Computed values

complexation equilibrium [Sr(H<sub>2</sub>O)<sub>9</sub>]²⁺ + H<sub>3</sub>SiO<sub>4</sub>⁻ ⇌ [Sr(H<sub>3</sub>SiO<sub>4</sub>)(H<sub>2</sub>O)<sub>6</sub>]⁺ + 3 H<sub>2</sub>O in water, ligand, in any protonation state: silicate
functional: PBE0-D3(BJ)/SMD//B3LYP-D4 with 12 explicit outer waters
remark: the same calculation in ωB97M-V/SMD missed its lab check; the method's mean absolute error on like measurements is 2.2 log units
log stability constant (log₁₀ K) at 25 °C: -0.3

[Ga(H<sub>2</sub>O)<sub>6</sub>]³⁺(aq) + C<sub>5</sub>HF<sub>6</sub>O<sub>2</sub>⁻(aq) ⇌ [Ga(C<sub>5</sub>HF<sub>6</sub>O<sub>2</sub>)(H<sub>2</sub>O)<sub>4</sub>]²⁺(aq) + 2 H<sub>2</sub>O, ligand, in any protonation state: hexafluoroacetylacetonate
functional: LC-ωPBE-D3(BJ)/SMD//B3LYP-D4 with no outer waters
remark: the same calculation in ωB97M-V/SMD missed its lab check; the method's mean absolute error on like measurements is 8.8 log units
log stability constant (log₁₀ K) at 25 °C: 10.3

reaction [Bi(H<sub>2</sub>O)<sub>8</sub>]³⁺ + C<sub>6</sub>H<sub>4</sub>N<sub>3</sub>⁻ ⇌ [Bi(C<sub>6</sub>H<sub>5</sub>N<sub>3</sub>)(OH)(H<sub>2</sub>O)<sub>6</sub>]²⁺ + H<sub>2</sub>O in aqueous solution, ligand, in any protonation state: benzotriazole
functional: ωB97M-V/C-PCM//B3LYP-D4 with no outer waters
remark: the same calculation in ωB97M-V/SMD missed its lab check
log stability constant (log₁₀ K) at 25 °C: 16.6

[Ga(H<sub>2</sub>O)<sub>6</sub>]³⁺(aq) + C<sub>3</sub>H<sub>6</sub>NO<sub>2</sub>⁻(aq) ⇌ [Ga(C<sub>3</sub>H<sub>6</sub>NO<sub>2</sub>)(H<sub>2</sub>O)<sub>4</sub>]²⁺(aq) + 2 H<sub>2</sub>O, ligand, in any protonation state: L-alaninate
functional: PBE0-D3(BJ)/SMD//B3LYP-D4 with 12 explicit outer waters
remark: the same calculation in ωB97M-V/SMD missed its lab check; the method's mean absolute error on like measurements is 2.2 log units
log stability constant (log₁₀ K) at 25 °C: 12.6

the aqueous equilibrium [Cu(H2O)4]⁺ + C3H6NO2⁻ ⇌ [Cu(C3H6NO2)(H2O)] + 3 H2O, ligand, in any protonation state: L-alaninate
functional: PBE0-D3(BJ)/SMD//B3LYP-D4 with 12 explicit outer waters
remark: the same calculation in ωB97M-V/SMD missed its lab check; the method's mean absolute error on like measurements is 2.2 log units
log stability constant (log₁₀ K) at 25 °C: 8.3

the aqueous equilibrium [Co(H2O)6]²⁺ + C3H4N2 ⇌ [Co(C3H4N2)(H2O)5]²⁺ + H2O, ligand, in any protonation state: pyrazole
functional: PBE0-D3(BJ)/SMD//B3LYP-D4 with no outer waters
remark: the same calculation in ωB97M-V/SMD missed its lab check; the method's mean absolute error on like measurements is 8.8 log units
log stability constant (log₁₀ K) at 25 °C: 3.1

reaction [Al(H<sub>2</sub>O)<sub>6</sub>]³⁺ + C<sub>3</sub>H<sub>6</sub>NO<sub>2</sub>⁻ ⇌ [Al(C<sub>3</sub>H<sub>7</sub>NO<sub>2</sub>)(OH)(H<sub>2</sub>O)<sub>4</sub>]²⁺ + H<sub>2</sub>O in aqueous solution, ligand, in any protonation state: L-alaninate
functional: ωB97M-V/SMD//B3LYP-D4 with 12 explicit outer waters plus a DLPNO-CCSD(T) correction found without them
remark: the same calculation in ωB97M-V/SMD missed its lab check; the method's mean absolute error on like measurements is 2.3 log units
log stability constant (log₁₀ K) at 25 °C: 6.5

complex formation in water (SO<sub>3</sub>²⁻ + [Ga(H<sub>2</sub>O)<sub>6</sub>]³⁺ ⇌ [Ga(SO<sub>3</sub>)(H<sub>2</sub>O)<sub>5</sub>]⁺ + H<sub>2</sub>O), ligand, in any protonation state: sulfite
functional: DLPNO-CCSD(T)/CBS//B3LYP-D4 plus ωB97M-V/SMD solvation with no outer waters
remark: the same calculation in ωB97M-V/SMD missed its lab check; the method's mean absolute error on like measurements is 9.5 log units
log stability constant (log₁₀ K) at 25 °C: 28.0

the aqueous equilibrium [Cu(H2O)6]²⁺ + C3H5O3⁻ ⇌ [Cu(C3H5O3)(H2O)4]⁺ + 2 H2O, ligand, in any protonation state: L-lactate
functional: ωB97M-V/SMD//B3LYP-D4 with 12 explicit outer waters
remark: this method missed its lab check; the method's mean absolute error on like measurements is 1.8 log units
log stability constant (log₁₀ K) at 25 °C: 4.1
Δ<sub>r</sub>G° at 25 °C: -23.4 kJ mol⁻¹

[Ga(NH<sub>2</sub>OH)(H<sub>2</sub>O)<sub>5</sub>]³⁺ + NH<sub>2</sub>OH ⇌ [Ga(NH<sub>2</sub>OH)<sub>2</sub>(H<sub>2</sub>O)<sub>4</sub>]³⁺ + H<sub>2</sub>O in water, ligand, in any protonation state: hydroxylamine
functional: LC-ωPBE-D3(BJ)/SMD//B3LYP-D4 with no outer waters
remark: the same calculation in ωB97M-V/SMD missed its lab check; the method's mean absolute error on like measurements is 8.8 log units
log stability constant (log₁₀ K) at 25 °C: 5.8

complexation equilibrium [Co(H<sub>2</sub>O)<sub>6</sub>]²⁺ + HO<sub>2</sub>⁻ ⇌ [Co(HO<sub>2</sub>)(H<sub>2</sub>O)<sub>5</sub>]⁺ + H<sub>2</sub>O in water, ligand, in any protonation state: peroxide
functional: PBE0-D3(BJ)/SMD//B3LYP-D4 with 12 explicit outer waters
remark: the same calculation in ωB97M-V/SMD missed its lab check; the method's mean absolute error on like measurements is 2.2 log units
log stability constant (log₁₀ K) at 25 °C: 5.9

the aqueous equilibrium [Ni(H2O)6]²⁺ + C2H2O2S²⁻ ⇌ [Ni(C2H2O2S)(H2O)4] + 2 H2O, ligand, in any protonation state: thioglycolate
functional: PBE0-D3(BJ)/SMD//B3LYP-D4 with no outer waters
remark: the same calculation in ωB97M-V/SMD missed its lab check; the method's mean absolute error on like measurements is 8.8 log units
log stability constant (log₁₀ K) at 25 °C: 24.4